DFT results

Bi12TiO20 [I23]
functional: an optimally tuned hybrid (PBE-based, with a spin-orbit correction)
calculated excess of the least direct gap over the band gap, by the optimally tuned hybrid: 0.28 eV

Br3 F1 Na1 Sb1 [P1̄]
functional: HSE06, on the structure from r²SCAN, of the electrons alone, at long wavelengths
birefringence in HSE06: 0.402
refractive index in HSE06: 1.902

Ba3Pt4Sb2 [P-62m]
functional: r²SCAN+rVV10
width of the clear window above the lowest plasmon: 0.00 eV
width of the hyperbolic range of photon energy: 0.00 eV
chroma C*: 5
lightness L*: 74
redness a*: -4
yellowness b*: 4

As1 H1 Si1 [Pnma]
functional: HSE06+D3
net moment: 0.00 μB/atom

H3 Ir1 Sc1 [Cmcm]
functional: r²SCAN
net moment: 0.00 μB/atom

Hg1 Mg1 P2 Sr1 [P2₁/m]
functional: r²SCAN
volume: 23.6 Å³/atom

Br2 F1 Rb1 [P4/mmm]
functional: r²SCAN
net moment: 0.00 μB/atom

Hf1 Mo1 Tc2 [Fm3̄m]
functional: GGA-PBEsol
volume: 15.6 Å³/atom

sodium yttrium oxide [R3̄m], temperature: 300, mass of: Na, mass: 39.1
functional: Boltzmann equation in PET-MAD, on a structure that the potential relaxed and DFT didn't, with Na's mass set to 39.1
share of the lattice thermal conductivity that is tunnelling between modes at 300 K by the Boltzmann equation in a learned potential, with one element's mass changed: 3 %
share of the heat-carrying phonons' scattering that is by four-phonon collisions at 300 K by the Boltzmann equation in a learned potential, with one element's mass changed: 19 %
free path beyond which half of the heat is carried at 300 K by the Boltzmann equation in a learned potential, with one element's mass changed: 8.8 nm

Au2 Th1 Tl1 [Fm3̄m]
functional: r²SCAN
energy of formation: -0.56 eV/atom

SrTe3 [P-421m]
functional: r²SCAN+rVV10
net moment: 0.00 μB/atom

Ga2 In1 Lu1 O6 [Ibca]
functional: r²SCAN
hole mass in the heaviest direction: 6.14 mₑ
holes' distance to the next band at their edge: 0.06 eV
electrons' least distance to the next band, among the states near their edge: 1.86 eV
holes' least distance to the next band, among the states near their edge: 0.01 eV
distance from the electrons' edge to the other spin's: 0.00 eV
distance from the holes' edge to the other spin's: 0.00 eV